Computed values

When monoclinic Li₂Ag₃F₆ (C2/m) is calculated with GGA-PBE, the average first-shell bond length around the Ag site is 2.238 Å.

When monoclinic Ag₂Nb₄O₁₁ (C2/m) is calculated with GGA-PBEsol, the average first-shell bond length around the Ag site is 2.253 Å.